Simulation summary

L12 Co3Pt by MACE-MPA-0 (machine-learned potential) -> ΔHf -0.06 eV/atom